Q: What does PET-OMat-S (machine-learned potential) give for Fe6Co3Si2Ge (space group C2/m)?
A: The ω_max(Γ) of the simulation cell is 341.0 cm⁻¹ and the mixing energy relative to Fe2CoGe and Fe2CoSi in the P4/mmm structure is 3.420 meV atom⁻¹.

Task: estimate the GAM result for monoclinic BaSr2NiO4 (barium strontium nickel oxide) (space group C2/c, monoclinic).
Answer: largest local magnetic moment (spin contribution) 1.261 μ_B